DFT (PBEsol) predicts that O$_{2}$Ru [P4$_{2}$/mnm] has an a-axis lattice constant of 4.466 Å, a lattice parameter c of 3.094 Å, a volumetric mass density of 7.161 g/cm³, an average nearest-neighbour interatomic distance of 1.933 Å and a minimum interatomic distance of 1.933 Å. Experimentally, it has a = 4.491, c = 3.106 Å (tetragonal, 298 K) and a density of 6970 kg/m³ (tetragonal, 298 K).
r²SCAN+D3(BJ) predicts that a sheet of Hf2TaSe4Te2 [C2/m] (2 layers) has a WF of 4.83 eV.
r2SCAN meta-GGA gives CrIrMnSi [F$\bar{4}$3m] (remark: doubtful) a density of electronic states g(E) within roughly 0.2 eV on either side of the Fermi level of 0.312 states/eV per atom, a mean Fermi speed of 2.000 10⁵ m/s, an electron spin polarization in an energy window around E$_{F}$ of 100 % and a largest local magnetic moment (spin contribution) of 3.424 μ_B.
r²SCAN+rVV10 gives a 2D sheet of CrISe [Pmmn] (3-layer) a cleavage energy E$_{cl}$ of 0.25 J/m^2.
r²SCAN+rVV10 predicts that Bi$_{3}$SScSe$_{4}$Te [Cm] has a volumetric mass density of 6.683 g/cm³, an average nearest-neighbour interatomic distance of 2.779 Å, an a-axis lattice constant of 19.64 Å, a b-axis length of 4.096 Å, a lattice parameter c of 7.139 Å and a cell angle beta (conventional cell) of 96.87 deg.
DFT-LDA predicts that the (11-20) surface of VHf2TaC4 [R-3m] (7.9 Å film) (remark: doubtful: it includes the strain energy of another functional's geometry) has a surface energy σ of 3.65 J/m^2.
optB86b-vdW gives the (100) face of Al$_{2}$AsBP$_{2}$ [I$\bar{4}$m2] (t$_{film}$ = 7.3 Å) a theoretical smallest direct gap of 0.826 eV.
r²SCAN-L gives AsCa$_{4}$Cs$_{4}$PSb$_{2}$ [I4mm] a theoretical band gap E$_{g}$ of 1.91 eV.
r2SCAN meta-GGA predicts that a substitutional rhenium impurity at the silicon site (Re$_{\mathrm{Si}}$) in Ba$_{3}$O$_{5}$Si [I4/mcm] (1-in-4 replacement) (remark: doubtful) has a substitutional energy of 6.80 eV.
DFT (PBEsol) predicts that neutral antisite chromium on the manganese sublattice (Cr$_{\mathrm{Mn}}$) (site 1 of 2) in CrGeMn$_{2}$S$_{6}$ [R3] (30-atom supercell) has an average nearest-neighbor outward relaxation at the defect site of 0.038 Å and a maximum host-atom displacement of 0.058 Å.
DFT-LDA gives ordered AlP$_{0.5}$As$_{0.5}$ [C222] a theoretical largest eigenvalue gap in the neighborhood of the Fermi level of 1.435 eV and a theoretical energy gap between occupied and unoccupied states of 1.435 eV.
r2SCAN meta-GGA gives a neutral manganese interstitial (Mn$_{\mathrm{i}}$) in AsMnPd$_{5}$ [P4/mmm] (28-atom supercell) a density of electronic states g(E) within roughly 0.4 eV on either side of the Fermi level of 0.276 states/eV per atom, an electron spin polarization in an energy window around E$_{F}$ of 28.42 %, a total spin magnetic moment of the cell of 23.78 μ_B and a largest local magnetic moment (spin contribution) of 4.368 μ_B.
r2SCAN meta-GGA gives a substitutional aluminum impurity at the nickel site (Al$_{\mathrm{Ni}}$) in CoNi$_{2}$W [I4/mmm] (1-in-18 replacement) an a-axis lattice constant of 3.498 Å, a lattice parameter c of 7.574 Å, a mean dopant-site bond length (CN = 12) of 2.562 Å and a relative change in volume per atom of 0.924 %.
HSE06 hybrid DFT predicts that the (001) surface of HfAs [Cmcm] (17.5 Å film) has a density of electronic states g(E) within roughly 0.2 eV on either side of the Fermi level of 0.232 states/eV per atom.
r2SCAN meta-GGA gives a neutral Ga vacancy (site 3 of 3) in Sc2In3Ga3N8 [Cm] (32-atom cell, from the pure elements) (remark: doubtful: the cell, or its vacuum, may be too small for this result) a defect formation energy of 6.68 eV.
DFT-LDA gives the (10$\bar{1}$0) face of LiS$_{2}$Sn [R$\bar{3}$m] (t$_{film}$ = 6.5 Å) a WF of 4.82 eV.